DFT results

r2SCAN meta-GGA run on low-density a-InGaZnO4 model with ρ = 5.53 g·cm⁻³, Ga atom (neighbours O at 1.82, 1.83 and 1.87 Å; H at 1.64 Å; nearest metal Ga at 3.11 Å; 1.64 Å from the defect) at an O vacancy holding two H (charge 0; as two H on metals; the missing O was bonded to 3 In and 1 Ga; nearest metals Ga at 1.9 Å, In at 2.3 Å, In at 2.4 Å, In at 2.8 Å and In at 3.6 Å) (remark: not checked against measurements; a learned potential made the glass; includes a lasting rearrangement of the glass; with the core hole its sign may differ) finished: initial-state Ga 1s binding-energy shift (relative to its element's mean in the defect-free film) = 0.07 eV, initial-state Ga 1s binding-energy shift (relative to the same atom without the defect) = 0.32 eV